First-principles data

Crystal	Case	Functional	Remark	O 1s XPS binding energy shift (initial-state approximation) referenced to the mean of all O sites in the defect-free film [eV]	O 1s binding energy shift without final-state effects, relative to the same atom in the absence of the defect [eV]
melt-quenched amorphous InGaZnO4 (quench rate 270 K/ps)	O atom (bonded to 2 In and 1 Zn; 2.84 Å from the defect) at an O vacancy (charge +2; the missing O was bonded to 1 In, 2 Ga and 1 Zn; nearest metals Ga at 2.1 Å, In at 2.2 Å, Ga at 2.3 Å, Zn at 2.4 Å and Ga at 3.6 Å)	r²SCAN	not checked against measurements; a learned potential made the glass; without the cell's charged background, about 0.2 eV higher per unit of positive charge; with the core hole its sign may differ	0.04	0.21